Crystal; Case; Theory; Remark; Result
a-Al2O3-coated a-InGaZn4O7; "Zn atom (bonded to 4 O at 1.89 to 2.07 Å and 1 Zn at 2.70 Å; 3.2 Å from the defect's centre; 4.4 Å into the amorphous InGaZn4O7 from the interface) at C on O's site with added H (charge +3; 1.8 Å into the amorphous InGaZn4O7 from the interface) in a stack"; PBEsol ΔSCF on HSE06 geometries; "atoms' shifts narrowly missed their lab check; one small model of the interface; includes a wider rearrangement of the stack; a lower structure may be missing"; "ΔBE(Zn 2p) vs. the interior mean of defect-free amorphous InGaZn4O7 0.81 eV; ΔE_init(Zn 2p) relative to the mean binding energy inside defect-free a-InGaZn4O7 1.00 eV; Zn 2p final-state shift, referenced to the mean peak position in the interior of the pristine amorphous InGaZn4O7 -0.19 eV"
two-atom system of uncharged Zn and Mo in free space; lowest electronic state found, head-on collision, by centre-of-mass energy; scalar-relativistic LDA; not checked against measurements; "internuclear separation at closest approach for E = 1000 eV 0.608 Å; internuclear separation at closest approach for E = 3000 eV 0.4321 Å"
Si(100)-(2×1) with two H atoms per dimer, one at each end; "Sn atom (in Cl3Sn; bonded to 3 Cl, and to Si of the surface) of reacted SnCl4 (split into Cl3Sn (on Si) and Cl (on Si)), coverage 0.85 per nm²"; HSE06 ΔSCF on r2SCAN+rVV10 geometries; "its lab check passed, but had no case like this; its calibration, in a metal, may not carry over; other products may be lower"; Sn 3d5/2 core-level binding energy (CLBE, from the surface's pre-adsorption vacuum level, aligned to one measured peak) 491.68 eV
free-standing TiO2(100) thin film (rutile, P42/mnm, 6 cation layers); 2×2 cell, with 1 H2O taken up on each face per 54 Å² cell; LDA on r2SCAN+rVV10 geometries; "not checked against measurements; these methods wrongly put other TiO2 phases below rutile"; relative energy (bulk P42/mnm rutile plus free H2O at 0 K taken as zero) 171.5 meV per cation